Computed values

[LAK on r2SCAN geometries] BP (F-43m) with Si replacing 1.56% of the P atoms (6.7×10²⁰ cm⁻³), neutral dopants on a regular lattice, r2SCAN cell of the dopant-free crystal, SOC off (remark: not checked against measurements): ratio of doped to pristine band group velocity at the Fermi level, with supercell folding corrected for = 0.95, fraction of spectral weight remaining in the unfolded band at the Fermi surface (FS) = 88 %, silicon admixture in the band at the Fermi energy = 3.5 %, contribution of the replaced host atom to the band at the Fermi surface before doping = 0.9 %
[r²SCAN] hexagonal GaN (P63mc) with In substituting for 6.25% of the Ga atoms (2.7×10²¹ cm⁻³), neutral dopants on a regular lattice, r2SCAN cell of the dopant-free crystal, SOC off (remark: not checked against measurements): folding-corrected conduction band slope dE/dk relative to the undoped band's, at the energy one electron per dopant would fill up to = 0.98, spectral weight of the unfolded conduction band at the hypothetical E_F for n = N_dopant = 96 %, projection of the conduction band onto In atoms at the Fermi energy for one electron per dopant atom = 6.1 %, conduction-band character from the original atom on the dopant site before substitution, at the one-electron-per-dopant Fermi level = 2.2 %
[r²SCAN] Si_Ti-doped TiO2 anatase (I41/amd) at 3.12% Ti-site occupancy (9.1×10^20 cm^-3), neutral dopants on a regular lattice, r2SCAN cell of the dopant-free crystal, SOC off (remark: not checked against measurements): folding-corrected conduction band slope dE/dk relative to the undoped band's, at the energy one electron per dopant would fill up to = 0.96, spectral weight of the unfolded conduction band at the hypothetical E_F for n = N_dopant = 92 %, projection of the conduction band onto Si atoms at the Fermi energy for one electron per dopant atom = 0.0 %, conduction-band character from the original atom on the dopant site before substitution, at the one-electron-per-dopant Fermi level = 3.0 %
[TASK on r2SCAN geometries] AlAs (F-43m) at 6.25% C occupancy of the Al site (1.4×10²¹ C atoms per cm³), neutral dopants on a regular lattice, r2SCAN cell of the dopant-free crystal, SOC off (remark: not checked against measurements): folding-corrected conduction band slope dE/dk relative to the undoped band's, at the energy one electron per dopant would fill up to = 0.91, spectral weight of the unfolded conduction band at the hypothetical E_F for n = N_dopant = 61 %, projection of the conduction band onto C atoms at the Fermi energy for one electron per dopant atom = 21 %, conduction-band character from the original atom on the dopant site before substitution, at the one-electron-per-dopant Fermi level = 3.8 %
[HSE06 on r2SCAN geometries] AlAs (F-43m) with O replacing 3.12% of the As atoms (6.8×10²⁰ cm⁻³), neutral dopants in a periodic supercell, lattice constants fixed at the undoped r2SCAN values, 3m site symmetry, without SOC (remark: not checked against measurements): folding-corrected conduction band slope dE/dk relative to the undoped band's, at the energy one electron per dopant would fill up to = 0.87, spectral weight of the unfolded conduction band at the hypothetical E_F for n = N_dopant = 72 %, projection of the conduction band onto O atoms at the Fermi energy for one electron per dopant atom = 1.5 %, conduction-band character from the original atom on the dopant site before substitution, at the one-electron-per-dopant Fermi level = 1.3 %
[r²SCAN] AlSb (F-43m) at 6.25% Te occupancy of the Sb site (1.1×10²¹ Te atoms per cm³), neutral dopant repeated periodically, cell clamped at the dopant-free r2SCAN+rVV10 lattice, SO coupling ignored (remark: not checked against measurements): ratio of doped to pristine band group velocity at the Fermi level, with supercell folding corrected for = 0.98, fraction of spectral weight remaining in the unfolded band at the Fermi surface (FS) = 94 %, tellurium admixture in the band at the Fermi energy = 5.8 %, contribution of the replaced host atom to the band at the Fermi surface before doping = 3.4 %
[LAK on r2SCAN geometries] heavily Al-doped GaN (P6₃mc) at a doping level of 6.1×10²⁰ cm⁻³ (1.39% of Ga replaced), neutral dopants on a regular lattice, r2SCAN cell of the dopant-free crystal, SOC off (remark: not checked against measurements): folding-corrected conduction band slope dE/dk relative to the undoped band's, at the energy one electron per dopant would fill up to = 1, spectral weight of the unfolded conduction band at the hypothetical E_F for n = N_dopant = 100 %, projection of the conduction band onto Al atoms at the Fermi energy for one electron per dopant atom = 0.2 %, conduction-band character from the original atom on the dopant site before substitution, at the one-electron-per-dopant Fermi level = 0.5 %
[TASK on r2SCAN geometries] Zn-doped GaAlAs2 (P-4m2, 1.4×10²¹ cm⁻³, 12.5% of Ga sites substituted), ordered-alloy model without spin-orbit coupling, periodic arrangement of neutral dopant atoms, undoped bulk r2SCAN cell dimensions (remark: not checked against measurements): ratio of doped to pristine band group velocity at the Fermi level, with supercell folding corrected for = 0.98, fraction of spectral weight remaining in the unfolded band at the Fermi surface (FS) = 84 %, zinc admixture in the band at the Fermi energy = 5.2 %, contribution of the replaced host atom to the band at the Fermi surface before doping = 1.8 %
[LAK on r2SCAN geometries] GaP (F-43m) with Te on 1.56% of the P sites (3.9×10²⁰ cm⁻³), periodic array of neutral dopants, at the undoped r2SCAN lattice, no spin-orbit coupling (remark: not checked against measurements): ratio of doped to pristine band group velocity at the Fermi level, with supercell folding corrected for = 1, fraction of spectral weight remaining in the unfolded band at the Fermi surface (FS) = 94 %, tellurium admixture in the band at the Fermi energy = 1.8 %, contribution of the replaced host atom to the band at the Fermi surface before doping = 0.6 %
[TASK on r2SCAN geometries] heavily tantalum-doped β-Ga2O3 (C2/m) with dopants occupying 8.33% of the gallium sites (3.2×10²¹ atoms/cm³), neutral dopant in a periodic supercell, site coordinated by 6 O, undoped r2SCAN lattice parameters, C_s site symmetry, without SOC (remark: not checked against measurements; dopant states pin the Fermi level, so the carrier count is an estimate): band velocity relative to the undoped band's (corrected for the array's band folding, conduction band, at the level that 0.5 electrons per dopant would reach) = 0.95, spectral weight kept by the unfolded band (conduction band, at the level that 0.5 electrons per dopant would reach) = 86 %, share of the band on Ta (conduction band, at the level that 0.5 electrons per dopant would reach) = 7.3 %, share of the band on the replaced atom before doping (conduction band, at the level that 0.5 electrons per dopant would reach) = 4.2 %
[LAK on r2SCAN geometries] cubic In2O3 (space group Ia-3) in which Se replaces 3.12% of the In atoms (9.5×10²⁰ cm⁻³), uncharged dopants in a regular array, each next to 6 oxygen atoms, r2SCAN lattice as before doping, point symmetry 1 at the dopant, SOC ignored (remark: not checked against measurements; another form is close in energy, and other methods may prefer it): ratio of doped to pristine band group velocity at the Fermi level, with supercell folding corrected for = 0.94, fraction of spectral weight remaining in the unfolded band at the Fermi surface (FS) = 90 %, selenium admixture in the band at the Fermi energy = 1.5 %, contribution of the replaced host atom to the band at the Fermi surface before doping = 1.7 %
[LAK on r2SCAN geometries] wurtzite CdSe (P63mc) with Br on 6.25% of the Se sites (1.1×10²¹ cm⁻³), periodic array of neutral dopants, at the undoped r2SCAN+rVV10 lattice, no spin-orbit coupling (remark: not checked against measurements): ratio of doped to pristine band group velocity at the Fermi level, with supercell folding corrected for = 0.98, fraction of spectral weight remaining in the unfolded band at the Fermi surface (FS) = 94 %, bromine admixture in the band at the Fermi energy = 4.0 %, contribution of the replaced host atom to the band at the Fermi surface before doping = 3.3 %